Task: estimate the r2SCAN+SOC result for Ba₄Ag₂N (010) (space group P2₁/m) (11.5 Å thick film) (remark: doubtful: the cells may differ in a second way, such as a distortion that only some of them made, so their differences needn't come from the stated change).
Answer: work function 2.15 eV

Task: estimate the AM05 result for Au₂Cu₁₃ (001) (space group P-1) (11.0 Å thick film) (remark: doubtful: it includes the strain energy of another functional's geometry).
Answer: surface energy 1.97 J/m²

Task: estimate the vdW-DF2 result for thallium at the indium position (site 2 of 3) in Ag₃CuIn₄Te₈ (space group P-4) (1 out of 8).
Answer: calculated gap between filled and empty levels 0.024 eV

Task: estimate the GGA-PBEsol result for ordered MgSn₀.₅Si₀.₅P₂ (space group I-4).
Answer: lowest optical phonon at the zone centre (negative if imaginary) 96.43 cm⁻¹

Task: estimate the PET-MAD-S 1.6 (machine-learned potential) result for Hf₃C₂Si (space group P6₃/mmc).
Answer: elastic constant C44 135.0 GPa and Poisson's ratio (Hill average) 0.243

Task: estimate the GGA-PBEsol result for a (010) film of IrRh2In3 (about 13 Å thick ({110} on the underlying cubic axes), with Zn for the outermost In).
Answer: work function 4.82 eV

Q: What does r²SCAN give for KFeAlH6 (space group C2) (remark: doubtful)?
A: The hole mass (harmonic mean over directions) is 9.171 m_e.

Task: estimate the vdW-DF3-opt1 result for Cs₂P₃ (space group Fmmm).
Answer: energy of formation -0.55 eV per atom

Task: estimate the r2SCAN+rVV10 result for V₃C₂ (space group Cmcm).
Answer: density of states within about 0.2 eV of the Fermi level 0.451 states/eV per atom

Q: What does HSE06 give for the (100) surface of PdZn3 (space group I4/mmm) (9.4 Å film)?
A: The work function is 4.28 eV.

Q: What does MS1 give for carbon at the sulfur position (site 3 of 6) in HP2-SiS₂ (space group P2₁/c) (1 out of 24)?
A: The net spin moment of the cell is 2.001 μB and the largest spin moment on one atom is 0.814 μB.

Q: What does HSE06 give for a neutral lanthanum self-interstitial in ordered La₃GeTe₁.₅S₀.₅ (space group P-1) (supercell size: 36 atoms, reference: pure elements) (remark: doubtful: it includes the strain energy of another functional's geometry)?
A: The defect formation energy is 3.65 eV.